Calculated properties

r²SCAN predicts that Ti2AuZn2 (P4/mbm) has an average Bader volume per Ti atom of 11.4 Å^3, an average Bader volume per Au atom of 24.2 Å^3 and an average Bader volume per Zn atom of 15.9 Å^3.